First-principles data

1. trigonal InNiVBr6 in P312: DFT-HSE06 (remark: not the ground state) lowest optical phonon at the zone centre (negative if imaginary) 45.34 cm⁻¹
2. stannite Cu2CdSiTe4 in I-42m: DFT-r2SCAN lowest optical phonon at the zone centre (negative if imaginary) 44.71 cm⁻¹
3. rhombohedral Mg2Hg2S3Se in R3m, in the unit cell of Mg2Cd2S3Se: PET-OMat-S (machine-learned potential) lowest optical phonon at the zone centre (negative if imaginary) 20.88 cm⁻¹
4. orthorhombic Ru2PtAl3 in Cmmm: HSE03 lowest optical phonon at the zone centre (negative if imaginary) 112.1 cm⁻¹
5. hexagonal Mg3Ir2PtIn3 in P-62m: SevenNet-l3i5 (machine-learned potential) lowest optical phonon at the zone centre (negative if imaginary) 58.22 cm⁻¹
6. hexagonal Pt2Te in P63/mmc, uniaxial ε_[1-100] = +4.5%, ε⊥ = 0: CHGNet 0.3.0 (machine-learned potential) lowest optical phonon at the zone centre (negative if imaginary) 20.53 cm⁻¹
7. cubic Li3Tl in Fm-3m, at 4.5 GPa: DFT-HSE06 lowest optical phonon at the zone centre (negative if imaginary) 226.5 cm⁻¹
8. MgInBr2Cl in P4/mmm, +3% uniaxial strain along [110], other dimensions held: DFT (LDA) lowest optical phonon at the zone centre (negative if imaginary) -41.70 cm⁻¹
9. SbGa3P3As in R3m: PET-OMat-S (machine-learned potential) lowest optical phonon at the zone centre (negative if imaginary) 26.14 cm⁻¹
10. rhombohedral Cd4ZnS3Te2 in R3m: DFT-PBEsol lowest optical phonon at the zone centre (negative if imaginary) 20.39 cm⁻¹
11. CoNi3 in I4/mmm: DFT-HSE06 (remark: doubtful: it relaxed to a cell whose proportions differ from the given one's by over 8%) lowest optical phonon at the zone centre (negative if imaginary) 175.2 cm⁻¹
12. cubic TaCu3 in Pm-3m: WC lowest optical phonon at the zone centre (negative if imaginary) 107.7 cm⁻¹
13. trigonal BaRhAsO6 in P312, in the unit cell of BaRhSbO6: DFT-PBEsol lowest optical phonon at the zone centre (negative if imaginary) 75.45 cm⁻¹
14. L12 ZrRh3 in Pm-3m: DFT-PBEsol lowest optical phonon at the zone centre (negative if imaginary) 157.2 cm⁻¹, electron-phonon coupling constant λ 0.388, electrons' mean free path at 300 K 7.463 nm
15. tetragonal BaCdIn3 in I-4m2, uniaxial ε_[100] = +2%, ε⊥ = 0: DFT-PBEsol lowest optical phonon at the zone centre (negative if imaginary) 26.15 cm⁻¹
16. tetragonal ordered K2Te0.5Se0.5 in P4/mmm, in the unit cell of Rb4TeSe: vdW-DF-cx lowest optical phonon at the zone centre (negative if imaginary) 54.21 cm⁻¹